DFT results

- MoBr4* ⟶ MoBr3* + Br* on a 7.4 nm⁻² Br-precovered, Si-terminated Mo3Si(110) surface, lateral cell area: 1.35 nm²: rev-vdW-DF2 Mo-Br distance in the transition state (breaking bond) 3.41 Å, magnitude of the transition state's imaginary frequency (rigid slab) 50 cm-1, net Bader charge on the adsorbate in the transition state -0.86 e, zero-point correction to the forward barrier 0.01 eV